Simulation summary

r²SCAN run on Nb3Mn3ZnSi2 (No. 174) finished: net magnetic moment = 0.9 μB per atom
r2SCAN+U run on vanadyl molybdate (No. 9) finished: net magnetic moment = 0.0 μB per atom
r²SCAN run on lanthanum phosphate (No. 198) finished: net magnetic moment = 0.0 μB per atom
r²SCAN run on Sc2InN2 (No. 129) finished: net magnetic moment = 0.0 μB per atom
r²SCAN run on AlTi2N3 (P4/mmm) finished: net magnetic moment = 0.0 μB per atom
GGA-PBEsol run on Sc5Pd2Sb (No. 140) finished: net magnetic moment = 0.0 μB per atom
r²SCAN run on W2Be3Si (P63/mmc) finished: net magnetic moment = 0.0 μB per atom
r2SCAN+U run on TaMo2O6 (No. 102) finished: net magnetic moment = 0.0 μB per atom
r2SCAN+rVV10 run on Mo5P3 (Amm2) finished: net magnetic moment = 0.0 μB per atom
r2SCAN+rVV10 run on Ba3La2Sb4 (P21/c) finished: net magnetic moment = 0.0 μB per atom
r2SCAN+rVV10 run on NiBBi (No. 11) finished: net magnetic moment = 0.0 μB per atom
HSE run on MgZrN2 (No. 166) finished: net magnetic moment = 0.0 μB per atom